{"formula": "Mo2O5", "sg": "I-4, #82", "xc": "r²SCAN+U", "mean Bader charge on molybdenum atoms [e]": 2.66, "mean Bader charge on oxygen atoms [e]": -1.07}
{"formula": "BaCaGaF7", "sg": "P2/c, #13", "xc": "r2SCAN meta-GGA", "mean Bader charge on barium atoms [e]": 1.76, "mean Bader charge on calcium atoms [e]": 1.70, "mean Bader charge on gallium atoms [e]": 2.18, "mean Bader charge on fluorine atoms [e]": -0.81}
{"formula": "Ca3Au2Al3", "sg": "Pnma", "xc": "r2SCAN meta-GGA", "mean Bader charge on calcium atoms [e]": 1.36, "mean Bader charge on gold atoms [e]": -2.79, "mean Bader charge on aluminum atoms [e]": 0.49}
{"formula": "CeAgSb2", "sg": "P4/nmm, #129", "xc": "r²SCAN+rVV10", "mean Bader charge on cerium atoms [e]": 1.49, "mean Bader charge on silver atoms [e]": -0.16, "mean Bader charge on antimony atoms [e]": -0.66}
{"formula": "Na2LaBiO4", "sg": "P2/m, #10", "xc": "r2SCAN meta-GGA", "mean Bader charge on sodium atoms [e]": 0.87, "mean Bader charge on lanthanum atoms [e]": 2.03, "mean Bader charge on bismuth atoms [e]": 1.77, "mean Bader charge on oxygen atoms [e]": -1.38}
{"formula": "KEu(SO4)2·H2O", "sg": "P2_1/c, #14", "xc": "r2SCAN meta-GGA", "mean Bader charge on potassium atoms [e]": 0.91, "mean Bader charge on europium atoms [e]": 2.25, "mean Bader charge on hydrogen atoms [e]": 0.64, "mean Bader charge on sulfur atoms [e]": 4.09, "mean Bader charge on oxygen atoms [e]": -1.40}
{"formula": "FeCrO2F2", "sg": "Pmm2, #25", "xc": "r²SCAN+U+rVV10", "mean Bader charge on iron atoms [e]": 1.99, "mean Bader charge on chromium atoms [e]": 1.94, "mean Bader charge on oxygen atoms [e]": -1.23, "mean Bader charge on fluorine atoms [e]": -0.73}
{"formula": "Ti2PtP2", "sg": "P63/mmc", "xc": "r2SCAN meta-GGA", "mean Bader charge on titanium atoms [e]": 1.52, "mean Bader charge on platinum atoms [e]": -1.07, "mean Bader charge on phosphorus atoms [e]": -0.98}
{"formula": "Sc3AuZn", "sg": "Cmcm, #63", "xc": "r2SCAN meta-GGA", "mean Bader charge on scandium atoms [e]": 1.27, "mean Bader charge on gold atoms [e]": -2.30, "mean Bader charge on zinc atoms [e]": -1.26}
{"formula": "Zr2TiNi3PdAs4", "sg": "Pm, #6", "xc": "r2SCAN meta-GGA", "mean Bader charge on zirconium atoms [e]": 1.63, "mean Bader charge on titanium atoms [e]": 1.43, "mean Bader charge on nickel atoms [e]": -0.18, "mean Bader charge on palladium atoms [e]": -0.60, "mean Bader charge on arsenic atoms [e]": -0.89}
{"formula": "LiCa2SiN3", "sg": "P2_1/c, #14", "xc": "r2SCAN meta-GGA", "mean Bader charge on lithium atoms [e]": 0.87, "mean Bader charge on calcium atoms [e]": 1.45, "mean Bader charge on silicon atoms [e]": 3.07, "mean Bader charge on nitrogen atoms [e]": -2.28}
{"formula": "Sr2N2F", "sg": "C2/c, #15", "xc": "r2SCAN meta-GGA", "mean Bader charge on strontium atoms [e]": 1.49, "mean Bader charge on nitrogen atoms [e]": -1.04, "mean Bader charge on fluorine atoms [e]": -0.90}